DFT results

Compound & Symmetry & Case & Theory & Remark & Mean outward shift of the defect site's first shell of neighbours [Å] & Largest shift of a host atom [Å] \\
\hline
Sc5Ta5Ge6 & Pm & neutral Ta vacancy (site 1 of 4), 32-atom cell & r2SCAN meta-GGA & - & -0.065 & 0.162 \\
Nb$_2$SrBaO$_6$ & Fm$\bar{3}$m, No. 225 & neutral V$_\text{O}$ defect, 30-site supercell & DFT (PBE) & - & -0.001 & 0.011 \\
Ge4SSeTe2 & Pm & neutral Se-on-Te antisite (site 1 of 2), under -1.5% of biaxial strain in the (010) plane (on the ordered crystal's own axes), 32-atom cell & DFT (PBEsol) & - & -0.077 & 0.114 \\
ZrHfC$_2$ & P4/mmm, No. 123 & neutral Zr$_\text{Hf}$ defect, 32-site supercell & DFT (PBE) & - & 0.013 & 0.013 \\
GaInO$_3$ & Cm, No. 8 & neutral V$_\text{In}$ defect (6-fold site), 30-site supercell & DFT (PBEsol) & - & 0.210 & 0.750 \\
Zn$_3$Pd & P$\bar{6}$m2, No. 187 & neutral V$_\text{Pd}$ defect, 36-site supercell & r2SCAN meta-GGA & - & -0.063 & 0.092 \\
GaAl5AsP5 & Pmm2 & neutral Al-on-P antisite (next to 2 Al and 2 Ga), 24-atom cell & DFT (PBE) & - & 0.139 & 0.189 \\
GeSi2N4 & Cc & neutral Ge vacancy, 28-atom cell & DFT (PBEsol) & - & 0.016 & 0.104 \\
Bi$_2$O$_2$Se & I4/mmm, No. 139 & neutral V$_\text{Bi}$ defect, 25-site supercell & r2SCAN meta-GGA & - & 0.175 & 0.177 \\
SnGeO4 & Pmn21 & neutral O vacancy (next to 3 Ge), 24-atom cell & DFT (PBE) & - & 0.013 & 0.136 \\
ZnSnSSe & R3m, No. 160 & neutral Se$_\text{S}$ defect, 28-site supercell & rev-vdW-DF2 & - & 0.075 & 0.088 \\
NiRuTi$_2$Si$_2$ & R$\bar{3}$m, No. 166 & neutral Ru$_\text{Si}$ defect, 24-site supercell & DFT-LDA & - & -0.025 & 0.221 \\
NaTaN2 & R-3m & neutral Na vacancy, 28-atom cell & r2SCAN meta-GGA & - & 0.027 & 0.067 \\
Zn$_2$Mg$_3$O$_5$ & R$\bar{3}$m, No. 166 & neutral V$_\text{Zn}$ defect, 40-site supercell & DFT (PBEsol) & - & 0.083 & 0.100 \\
ZrCl$_3$ & P6$_3$/mcm, No. 193 & neutral V$_\text{Zr}$ defect, 24-site supercell & r²SCAN+D3(BJ) & - & 0.046 & 0.426 \\
Ag$_4$ClI$_3$ & P3m1, No. 156 & neutral Cl$_\text{I}$ defect (site 2 of 3), 32-site supercell & PBE+D3(BJ) & doubtful: a reported test of magnetic order or of stability may not show what is said of it & 0.247 & 1.093 \\